Computed values

| Compound | Functional | Remark | Relative energy of substitutional H, referenced to the most stable H state there [eV] | Excess energy of H on an interstitial site over the most favorable H configuration there [eV] |
|---|---|---|---|---|
| hydrogen migration along a Σ5 [001](210) symmetric tilt grain boundary of bcc-W | PBEsol | the same calculation in r2SCAN missed its lab check | 0.42 | 0.00 |
| H diffusion along the symmetric tilt grain boundary of hcp Ru with boundary plane (11-21) and tilt axis [1-100] | r2SCAN | this method missed its lab check | 1.46 | 0.00 |
| grain boundary diffusion of H along the Σ5 (310)[001] symmetric tilt grain boundary in fcc Ir | RPBE | the same calculation in r2SCAN missed its lab check | 0.97 | 0.00 |
| H diffusion in bulk Rh | RPBE+D4 | the same calculation in r2SCAN missed its lab check | 2.14 | 0.00 |